| Compound | Symmetry | Method | Result |
|---|---|---|---|
| trigonal Cu2FeSSe2 | P3m1, trigonal | DFT-PBEsol | N(E) within ~0.4 eV of E_F 0.504 states/eV per atom; degree of spin polarisation around E_F -12.79 %; largest on-site spin moment 2.572 μ_B |
| rhombohedral nickel stannate | R-3, rhombohedral | DFT-PBEsol | calculated lowest direct bandgap 0.889 eV |